Formula  Space group  Method  Result
orthorhombic bismuth tungstate  Pca21, No. 29  HSE06  calculated direct gap Eg^dir 3.31 eV
orthorhombic KBC5  Pmm2, No. 25  HSE06  calculated direct gap Eg^dir 0.32 eV; calculated density 2.05 g/cc; energy above the convex hull of competing phases -3 meV per atom
orthorhombic SnZnCs4Sb2Te2  Pccm, No. 49  HSE06  calculated direct gap Eg^dir 1.44 eV; calculated electronic band gap Eg with SOC included 1.37 eV; calculated density 4.39 g/cc; energy above the convex hull of competing phases 4 meV per atom
CsBi(CO3)2  P21  r2SCAN+rVV10  calculated direct gap Eg^dir 4.51 eV